{"formula": "trigonal SrMgZnSb2O8", "sg": "P3, trigonal", "xc": "GGA-PBEsol", "remark": "doubtful: the cell and its end members may not have kept one structure", "ΔE_mix vs. P-3 SrMg2Sb2O8 and P-3 SrZn2Sb2O8 [meV atom⁻¹]": 0.479}